crystal	space group	theory	result
Heusler TmPd₂In	-	r2SCAN meta-GGA	absorption of a small sphere in water (400 to 700 nm) 35 μm²/μm³; absorption of a small sphere in water (700 to 1350 nm) 3.3 μm²/μm³
TiV₇O₁₂	P1, triclinic	r²SCAN+U	magnetic moment 0.0 μB/atom
Fe₃Co₅	Fmmm, orthorhombic	r2SCAN meta-GGA	interband ε2 (3 eV) 18; interband ε2 (5 eV) 4.8
K₂FeP₂O₆	C2/m, monoclinic	r²SCAN+U	electron density of states mass 12 m_e; effective density of conduction states at 300 K 1e+21 per cm³; distance to the next conduction band of its spin 0.07 eV; hole mass 19 m_e; hole density of states mass 17 m_e; effective density of valence states at 300 K 1.7e+21 per cm³
KTl₂Cl₄	C2/m, monoclinic	r²SCAN+rVV10	energy above hull 67 meV/atom; cohesive energy 2.97 eV/atom; density 4.38 g/cm³; formation energy with spin-orbit coupling -1.368 eV/atom
LiBaInSb₂	I4̄m2, tetragonal	HSE06 hybrid DFT	calculated band gap 0.5 eV
spinel mercury chromite	-	r²SCAN+U	bulk over shear modulus 3.48; longitudinal sound speed 5.78 km/s; transverse sound speed 2.64 km/s; mean sound speed 2.97 km/s; Debye temperature 389 K; minimum lattice thermal conductivity 1.2 W/(m K)
SrAgGaF₆	P3̄1c, trigonal	r2SCAN meta-GGA	elastic constant (C11) 116 GPa; elastic constant (C12) 76.3 GPa; elastic constant (C13) 37.7 GPa; elastic constant (C33) 33.9 GPa; elastic constant (C44) 14.6 GPa; elastic constant (C15) 1.8 GPa
ScInS₂	R3m, rhombohedral	r2SCAN meta-GGA	elastic constant (C11) 90.4 GPa; elastic constant (C12) 26.3 GPa; elastic constant (C13) 18.9 GPa; elastic constant (C33) 90.4 GPa; elastic constant (C44) 16.3 GPa; elastic constant (C14) -1.4 GPa
Mg₄Ag₂Ga₃	C2/m, monoclinic	r2SCAN meta-GGA	electrons per atom (filled shells, Ag 4d) 9.8; band centre from the Fermi level (filled shells, Ag 4d) -5.51 eV; electrons per atom (filled shells, Ga 4s) 1.5; band centre from the Fermi level (filled shells, Ga 4s) -6.28 eV; electrons per atom (filled shells, Ga 4p) 3.0; band centre from the Fermi level (filled shells, Ga 4p) -3.14 eV
ZrCoB4	Pbam	r2SCAN meta-GGA	reflectance (450 nm) 42 %; reflectance (550 nm) 44 %; reflectance (633 nm) 49 %; reflectance (650 nm) 50 %
FeIr2	C2/m	r2SCAN meta-GGA	largest spin moment within a sphere 3.08 μB
SrCa₄Se₅	C2/m, monoclinic	r²SCAN+rVV10	elastic constant (C44) 32.1 GPa; elastic constant (C55) 38.2 GPa; elastic constant (C66) 46.5 GPa; elastic constant (C15) -4.2 GPa; elastic constant (C25) -8.8 GPa; elastic constant (C35) 12.6 GPa
Hf₂Ni₂Al	P4/mbm, tetragonal	r2SCAN meta-GGA	shear modulus 70.0 GPa; Young's modulus 183 GPa; Poisson ratio 0.31; density 10.5 g/cm³; hydrostatic bulk modulus 157 GPa; universal anisotropy index 0.28
CsLi₃Sr₄Cl₁₂	Im3̄, cubic	r²SCAN+rVV10	distance to the next valence band 0.00 eV
ScMnCoGe₂	I4̄m2, tetragonal	r2SCAN meta-GGA	permittivity at 633 nm (ε1) 2.0; permittivity at 633 nm (ε2) 18